With LDA, we obtain for Sn2SeS3 (space group R-3m) an enthalpy of formation of -0.4 eV per atom.
Calculations on GaAl2NP2 (space group P3m1) (+1% biaxial strain in the (0001) plane, other dimensions held) with PET-OMAD-S (machine-learned potential) yield an E(ε) − E(0) of 2.346 meV atom⁻¹ and an average of the two in-plane principal stresses (tension taken as positive) of 2.185 GPa.